DFT (PBEsol) gives orthorhombic cesium lead tribromide [Pnma, orthorhombic] (ε_[001] = +0.8%, uniaxial) a lowest optical phonon at the zone centre (negative if imaginary) of 18.36 cm⁻¹, a mean electronic relative permittivity of 4.073 and a long-wavelength refractive index (mean over directions) of 2.018.

PET-OMAD-S (machine-learned potential) predicts that Ba₂ZrGeO₆ [Fm-3m, cubic] (remark: without LO-TO splitting) has a top optical phonon of 735 cm-1.

hybrid DFT (HSE06) gives Sr3Ag2Mg2P4 [P-3m1] (-1% biaxial strain in the (10-10) plane) a volume of 23.0 Å³/atom.

PET-OMat-S+D3(BJ) (machine-learned potential) gives Cd₃ZnTe₄ [Amm2, orthorhombic] (ε_[100] = +3%, uniaxial) a lowest optical phonon at the zone centre (negative if imaginary) of 21.87 cm⁻¹.